When InGe2Te3 [P-3m1, trigonal] (keeping the InSn2Te3 lattice) is calculated with r2SCAN meta-GGA, the electronic DOS in a window of about ±0.2 eV centered on the Fermi energy is 0.421 states/eV per atom, the isotropically averaged Drude plasma energy is 3.734 eV, the intraband plasma energy for polarisation parallel to the basal plane is 3.613 eV, the unscreened plasma frequency along c is 3.965 eV, the orientation-averaged ρλ product is 23.04 10⁻¹⁶ Ω m² and the bulk resistivity × MFP, basal plane is 24.42 10⁻¹⁶ Ω m².
When Ca2RhZn3 [R-3m] is calculated with DFT (PBEsol), the bulk resistivity at room temperature is 24.5 μΩ·cm.